Computed values

* Ta vacancy (V_Ta) in amorphous TaB<sub>2</sub>, average over sites: r2SCAN (remark: not checked against measurements; a learned potential made the glass; sites were chosen for an easy hop of the host's atom) formation energy (against bulk Ta) 2.41 eV
* a shorted capacitor of polar (Pca21) Hf0.5Zr0.5O2 (001) between Ta(001) electrodes, 8 cation planes thick, ordered alloy, bcc Ta strained to fit the film, abrupt single-domain model, polarization counted from cubic fluorite: PBEsol on r²SCAN+rVV10 geometries (remark: not checked against measurements) out-of-plane electric field in the film (negative if it opposes the polarization) -1.8 MV/cm
* CH<sub>2</sub>C(CH)O(ads) → CH<sub>2</sub>CO(ads) + CH(ads) on Ni(111): harmonic transition-state theory on r²SCAN+rVV10//rev-vdW-DF2 (remark: the same calculation in rev-vdW-DF2 missed its lab check on barriers) log10 of the forward rate constant in s⁻¹ (200 °C) 7.3, log10 of the forward rate constant in s⁻¹ (300 °C) 8.4, log10 of the forward rate constant in s⁻¹ (400 °C) 9.2, log10 of the backward rate constant in s⁻¹ (300 °C, per site at unit coverages) 7.5
* Sb_Sn defect in a free-standing SnO monolayer: rev-vdW-DF2 (remark: such values missed their lab check) transition level above valence band (-1/-2) 3.13 eV, transition level below conduction band (-1/-2) -0.08 eV, transition level relative to the vacuum level (-1/-2) -2.45 eV, transition level above valence band (+1/-1) 2.07 eV, transition level below conduction band (+1/-1) 0.98 eV, transition level relative to the vacuum level (+1/-1) -3.51 eV
* am-InGaZnO<sub>4</sub>, O atom (neighbours Ga at 1.86 Å (which has 4 O), Zn at 1.99 Å (4 O), In at 2.14 Å (6 O); 2.71 Å from the defect) at an O vacancy (charge 0; the missing O was bonded to 3 In and 1 Zn; nearest metals In at 1.5 Å, In at 2.0 Å, In at 2.4 Å, Zn at 2.5 Å and Zn at 3.1 Å), 1 eV broadening, energies calibrated against the measured ZnO peak: r²SCAN with half a core hole (remark: such values missed their lab check; a learned potential made the glass) onset of the O K-edge absorption (where the cross-section reaches 0.25 Mb) 531.33 eV, centroid of the O K-edge absorption (over 528 to 548 eV) 538.67 eV, peak energy of the O K-edge absorption (1st of 3 peaks) 534.4 eV, peak energy of the O K-edge absorption (2nd of 3 peaks) 538.1 eV, peak energy of the O K-edge absorption (3rd of 3 peaks) 547.3 eV
* Mo(110) slab with a single Cl-for-Mo substitution at 2.1 Å depth: rev-vdW-DF2 (remark: this method missed its lab check on pure metals) substitution energy (Cl taken from gaseous HCl minus ½ H2, Mo returned to solid Mo) 3.54 eV, segregation energy (from the like site 4.4 Å deep, negative if this site is favored) 0.06 eV
* amorphous indium gallium oxide with an atomic In:Ga ratio of 3:1, O atom (bonded to 3 Ga; 3.07 Å from the defect) at an O vacancy holding two H (charge +2; as one H on metal and a hydroxyl; the missing O was bonded to 1 In and 2 Ga; nearest metals In at 1.8 Å, Ga at 1.8 Å, Ga at 2.7 Å, Ga at 2.9 Å and Ga at 3.5 Å): r2SCAN (remark: not checked against measurements; a learned potential made the glass; without the cell's charged background, about 0.2 eV higher per unit of positive charge; with the core hole its sign may differ) initial-state O 1s binding-energy shift (relative to its element's mean in the defect-free film) 0.35 eV, initial-state O 1s binding-energy shift (relative to the same atom without the defect) 0.04 eV
* reaction CH<sub>3</sub>C(O)O* + O* → CH<sub>2</sub>C(O)O* + OH* on the Cu(111) surface: harmonic transition-state theory on optB88-vdW//rev-vdW-DF2 (remark: the same calculation in rev-vdW-DF2 missed its lab check on barriers; no saddle was found on the path) log10 of the forward rate constant in s⁻¹ (200 °C, per site at unit coverages) 2.2, log10 of the forward rate constant in s⁻¹ (300 °C, per site at unit coverages) 4.1, log10 of the forward rate constant in s⁻¹ (400 °C, per site at unit coverages) 5.5, log10 of the backward rate constant in s⁻¹ (300 °C, per site at unit coverages) 10.6